First-principles data

| Formula | Case | Method | Longest distance from N to its first shell of neighbours [Å] | Mean transverse strain [%] |
|---|---|---|---|---|
| baddeleyite-type TaNO | uniaxially strained by -2.4% along [001] | PBE | 2.157 | 0.570 |